formula	space group	system	method	remark	result
amorphous GaZnO_x (Ga/Zn = 1/2)	-	O atom (bonded to 1 Ga and 2 Zn; 3.47 Å from the defect) at an O vacancy (charge +2; the missing O was bonded to 1 Ga and 3 Zn; nearest metals Zn at 2.5 Å, Zn at 2.7 Å, Zn at 2.8 Å, Zn at 2.9 Å and Ga at 3.0 Å)	r²SCAN	not checked against measurements; a learned potential made the glass; includes a lasting rearrangement of the glass; without the cell's charged background, about 0.2 eV higher per unit of positive charge; with the core hole its sign may differ	ΔEB(O 1s, initial state) with respect to the pristine-film O average -0.26 eV; initial-state oxygen 1s core-electron binding energy minus that of the same atom without the defect 0.03 eV
Ir	Fm-3m	cleavage along a (111) plane doped with Si at Ir sites, 3.91 Si atoms/nm² (1 per 4 primitive surface cells), charge-neutral supercell, cleaved between atomic layers 2.22 Å apart	r2SCAN+rVV10 on r2SCAN geometries	not checked against measurements	ideal work of separation to form two relaxed surfaces 5.44 J/m²
Ta2AlC	P6_3/mmc	rhenium diffusing by the vacancy mechanism, Al-site substitutional–vacancy pair, vacancy also on the Al site	optB86b-vdW on r2SCAN geometries	the same calculation in r2SCAN missed its lab check; diffusion in real samples may be far faster	activation energy for diffusion including the vacancy formation energy relative to bulk aluminum 4.20 eV
hydroxylated w-ZnO(0001) with a bridging OH coverage of 5.6 nm⁻²	-	surface O atom (bonded to H and Zn, and to Ti of the adsorbate; 0.7 Å above the adsorbate-free surface's top heavy atom) beside the adsorbed product of the step O-H* + Ti(OiPr)4 → O-Ti(OiPr)3* + iPrOH, adsorbed at an areal density of 0.92/nm²	r2SCAN+rVV10	the slab has an unscreened polarization field; the product may have lower forms	O–H bond length 0.96 Å; O–Zn bond length 1.94 Å; O–Ti bond length to the adsorbate 2.12 Å
amorphous 1:1:2 indium-gallium-zinc oxide	-	H atom (of a hydroxyl; nearest O at 0.980 and 1.81 Å; its O has Zn at 2.00 Å (which has 4 O), Zn at 2.05 Å (3 O), Zn at 2.05 Å (6 O)) at interstitial H (charge -1; as a hydroxyl; nearest metals Zn at 2.5 Å, Zn at 2.5 Å, Zn at 2.7 Å, Ga at 2.8 Å and In at 3.1 Å)	LAK on r2SCAN geometries	such values missed their lab check, which had only other elements; a learned potential made the glass; it may ionize in a larger cell; metals trap two of the electrons, and in HSE06 such forms are almost never as stable as charge +1; includes a lasting rearrangement of the glass	nuclear quadrupole coupling constant C_Q of ²H 0.248 MHz; asymmetry parameter η of the electric field gradient tensor 0.05
layered hexagonal ZnO doped with 25 cat% Be, held flat	-	film constrained in plane to the (0001) net of the wurtzite phase, equibiaxial strain +3%, alloy modeled by one Zn36Be12O48 SQS	r2SCAN+rVV10	-	ECN(Zn) 3.8; average length of bonds to Zn 1.961 Å; ECN(Be) 3.0; average length of bonds to Be 1.605 Å; ECN(O) 2.7; average length of bonds to O 1.785 Å
γ-InSe:Zn (R3m) with 2% of In replaced by Zn (3.4 × 10^20 cm^-3)	-	bulk vdW solid, neutral dopant array, site coordinated by 3 Se plus 1 In in the lower half of the layer (z), undoped-host lattice parameters from r2SCAN+rVV10, site point group 3m, SOC off	TASK on r2SCAN+rVV10 geometries	the same calculation in HSE06 missed its lab check; another form is close in energy, and other methods may prefer it	Burstein–Moss shift ΔEBM (undoped host, rigid bands, same hole concentration) 0.466 eV; rigid-band optical mass of the undoped host at the same hole density 0.526 mₑ; bare plasma frequency ωp of the pristine host under rigid-band p-type doping to the same carrier density 0.944 eV
solid Ni(hfac)2(MeCN)2	-	molecular crystal, space group Cmce, 2 formula units per primitive cell	r2SCAN-D4//rev-vdW-DF2	the same calculation in rev-vdW-DF2 missed its lab check on differences between like compounds	electronic sublimation energy (no vibrational corrections) 171.9 kJ/mol; heat of sublimation at 298 K (approximated as static energy − 2RT) 166.9 kJ/mol; dispersion component (D4) of the static energy of sublimation 72.8 kJ/mol
zincblende ZnTe	-	Sb(Zn), charge-state-specific ground-state geometry	r²SCAN	not checked against measurements	isotropic elastic dipole in charge state +1 with the Fermi level at the VBM (positive for lattice expansion) 9.2 eV
the gas-phase ligand exchange Rh(acac)(cod) + SiCl4 → Rh(cod)Cl + SiCl3OC(CH3)(CHC(CH3)(O))	-	acac: acetylacetonate, cod: 1,5-cyclooctadiene	transition-state theory with Eckart tunneling on ωB97M-V//ωB97X-D3(BJ)	not checked against measurements	log10 k at 100 °C (high-pressure limit, k in cm³ molecule⁻¹ s⁻¹) -21.1; log10 k at 200 °C (high-pressure limit, k in cm³ molecule⁻¹ s⁻¹) -20.0; log10 k at 300 °C (high-pressure limit, k in cm³ molecule⁻¹ s⁻¹) -19.3; log10 k at 400 °C (high-pressure limit, k in cm³ molecule⁻¹ s⁻¹) -18.7
β-Si3N4(0001) termination carrying 6.0 NH2 + 6.0 NH per nm²	-	surface N atom (bonded to 2 Si, and to Ni of the adsorbate; 1.5 Å below the adsorbate-free surface's top heavy atom) beside the adsorbed product of the step N-H* + NiCp2 → N-Ni(C5H5)* + CpH, adsorbed at an areal density of 0.67/nm²	r2SCAN on r2SCAN+rVV10 geometries	the product may have lower forms	net Bader charge of the nitrogen atom in the ground state -2.06 e; final-state Bader charge of N, including the core-hole charge -1.61 e
rutile GeO2	-	Va(O)–N(O) pair, charge +4, C1 but nearly Cs symmetry, local vibrational mode: the highest of 2, mainly a stretch of O-N	RPBE at r2SCAN's lattice	its lab check passed, but had no case like this	ω_harm 1188 cm-1
Mo3Al	Pm-3n	Ca on Al's site	RPBE on r2SCAN geometries	not checked against measurements	defect formation energy of dissolved Ca, chemical potentials fixed by bulk Ca and bulk Al 4.73 eV
4H-SiC	P6_3mc	vanadium incorporated on the silicon sublattice adjacent to fluorine incorporated on the carbon sublattice, 4H polytype, charge 0, spin 1, on the hexagonal site of Si and the quasi-cubic site of C, about Cs symmetry, nucleus: Si with 4 C at 1.86 to 1.89 Å, 3.05 Å from the atom with the most spin, mean of 2 alike	r2SCAN on HSE06 geometries	the isotropic part lacks core polarization	²⁹Si isotropic hyperfine coupling constant -4.91 MHz; anisotropic ²⁹Si hyperfine constant b (A∥ = a + 2b) -0.43 MHz
unpassivated clean InAs(110) surface	-	neutral Te atom on As's site, 1.57 nm² simulation cell	RPBE//r2SCAN+rVV10	r2SCAN+rVV10 missed its lab check; may include the trapping of the dopant's carrier	E(top layer) − E(layer 6) -0.55 eV; 6th-to-2nd-layer segregation energy, negative when segregation is favoured -0.09 eV; 6th-to-3rd-layer segregation energy, negative when segregation is favoured -0.04 eV; E(layer 4) − E(layer 6) 0.11 eV
interstitial O near the interface of SiO2 on Si(110)	-	5.7 Å into the amorphous SiO2 from interface 2, bonded to 1 H + 1 O at charge 0, bonded to 1 H + 1 Si at charge -2	TASK	one site in one model; shallow levels aren't counted; the defect moves or rebonds away from this site	thermodynamically stable charge state with the Fermi level at the Si valence band maximum 0.00 e; stable charge state with the Fermi level at the conduction band minimum of Si -2 e
transition state for S diffusion into Nb(110)	-	S coverage 1.6 × 10¹⁴ cm⁻², lowest-energy adsorption site ↔ lowest-energy subsurface site no deeper than 2.15 Å	rev-vdW-DF2	-	largest atomic displacement in the host lattice 1.27 Å; host-lattice strain energy 2.60 eV
NbSi2	P6222	B migration by the interstitial mechanism, in the fastest direction, within the (001) plane, under 1 bar each of B2H6 and H2, as if the solution stayed dilute and no compound formed	PBEsol + harmonic transition-state theory on rescaled r2SCAN geometries and vibrations	not checked against measurements	log₁₀ of the permeability Φ (atoms m⁻¹ s⁻¹) at 100 °C -13.0
antiferrodistortive SrTiO3	-	Tc(Ti), total magnetization (μB): 1 for q = +2, 2 for q = +1	DD-r2SCAN	depends on the cell's size; may include a distortion of the host itself; from an extrapolated curve; such barriers missed their lab check, and real ones can be far lower	classical electron capture barrier at charge +2 from the configuration coordinate diagram 0.44 eV; classical hole trapping barrier from configuration-coordinate potential energy curves, defect charge +1 before capture 0.13 eV
reaction Ru(Me-amd)2(CO)2* → Ru(Me-amd)(CO)2* + Me-amd* on Al-terminated RuAl(100) precovered with 13.6 H per nm²	-	1.61 nm² cell, Me-amd: N,N'-dimethylacetamidinate	optB88-vdW//rev-vdW-DF2	the same calculation in rev-vdW-DF2 missed its lab check on clean surfaces' barriers; the barrier may be far too high, as the path may not begin at the reactant's lowest pose; the clean surface was searched harder than the layer; DFT didn't follow the whole path; the clean surface's value is doubtful; it binds differently on the clean surface	ΔΔE_TS (covered − clean, each vs. gas phase) -1.18 eV
amorphous hydrogenated silicon-rich nitride (SiN:H) with 13 atomic percent hydrogen (simulation cell Si52N56H16)	-	reaction Si-H + H2 → Si-H + H2 of one molecule with one Si-H bond, at one 1.48 Å bond picked as typical, with the attacked Si bonded to 1 H and 3 N, and the leaving H to 1 Si, at the transition state	r2SCAN+rVV10	the glass is a bond-switching model; other bonds change too	Bader atomic charge Q of the attacked silicon centre 3.05 e; atoms-in-molecules (AIM) net charge of the leaving hydrogen -0.41 e; Bader charge on the attacking H atom of the molecule -0.46 e; Bader charge on the transferred H atom 0.09 e
clean GaAs(111)B-2×2	-	neutral B atom on Ga's site, 1.66 nm² cell	HSE06-D3(BJ)//r2SCAN+rVV10	r2SCAN+rVV10 missed its lab check	6th-to-2nd-layer segregation energy, negative when segregation is favoured -0.56 eV; E(layer 4) − E(layer 6) 0.13 eV
(110) superlattice composed of the perovskites SrZrO3 and BaZrO3	-	periodic 1/1 stack of cation planes, vanishing stress tensor, sp. gr. P42/nmc	r2SCAN+rVV10	not checked against measurements	mean Sr–X distance (X = bonded atom) 2.757 Å; minimum Sr bond distance d_min 2.590 Å; effective co-ordination number of strontium 8.5; largest strontium shift from the ideal position 0.00 Å; mean Ba–X distance (X = bonded atom) 2.882 Å; minimum Ba bond distance d_min 2.706 Å
gas-phase ligand exchange between SnH3(CH3) and AlH3 to form SnH4 and AlH2(CH3)	-	-	ωB97X-D3(BJ)	-	Al-C bond length in the second product (bond formed by the reaction) 1.95 Å; MBO(Al–C) for the new bond in the second product 1.07; Hirshfeld charge of the aluminum atom in the second product 0.52 e